t-ZrO2:Er (P42/nmc) with 6.25% Er on the cation sublattice and 1.56% charge-compensating V_O on the O sublattice, epitaxially strained to the (111) plane of the polar phase at 0% biaxial strain, in its own lowest-energy orientation, single Zr30Er2O63 SQS | DFT-LDA (remark: not checked against measurements) | ⟨ε∞⟩: 5.50
tetragonal (P42/nmc) ZrO2 co-doped with 6.25 at.% La and 3.12 at.% W (cation basis), stress-free, Zr29La2WO64 SQS supercell, one configuration | HSE (remark: not checked against measurements) | ⟨ε∞⟩: 4.71
(In, Ta) co-doped monoclinic HfO2 (P21/c) with 12.5% In and 12.5% Ta on the cation sites, stress-free, Hf24In4Ta4O64 SQS supercell, one configuration | r2SCAN+rVV10 (remark: not checked against measurements) | ⟨ε∞⟩: 4.68
polar orthorhombic (Pca21) ZrO2 with Sc on 12.5% of the cation sites and Nb on 12.5% of the cation sites, stress-free, one quasi-random Zr24Sc4Nb4O64 cell | r²SCAN (remark: not checked against measurements) | ⟨ε∞⟩: 5.18
t-ZrO2:Ca (P42/nmc) with 3.12% Ca on the cation sublattice and 1.56% charge-compensating V_O on the O sublattice, epitaxially strained to the (001) plane of the polar phase at -3% biaxial strain, in its own lowest-energy orientation, single Zr31CaO63 SQS | r2SCAN+rVV10 (remark: not checked against measurements) | ⟨ε∞⟩: 5.04
tetragonal (P42/nmc) ZrO2 with Ge on 6.25% of the cation sites, clamped to the polar phase's (111) plane at -3% biaxial strain, in its own lowest orientation, one quasi-random Zr30Ge2O64 cell | r2SCAN+rVV10 (remark: not checked against measurements; the tetragonal cell is distorted, and is tetragonal only on average) | ⟨ε∞⟩: 4.97
Sm-doped monoclinic HfO2 (P21/c) with Sm on 18.8% of cation sites and charge-compensating vacancies on 4.69% of O sites, stress-free, Hf26Sm6O61 SQS supercell, one configuration | r²SCAN (remark: not checked against measurements) | ⟨ε∞⟩: 4.42
tetragonal (P42/nmc) Hf0.5Zr0.5O2 co-doped with 3.12 at.% Sc and 3.12 at.% Ta (cation basis), stress-free, Hf15Zr15ScTaO64 SQS supercell, one configuration | HSE (remark: not checked against measurements) | ⟨ε∞⟩: 4.61